tetragonal ordered SrSe₀.₇₅S₀.₂₅ [#123], V_Sr center, site 1b at 0 0 0.5 | r²SCAN+rVV10 with HSE06 band edges | transition level above valence band (-1/-2): 0.96 eV | transition level below conduction band (-1/-2): 2.14 eV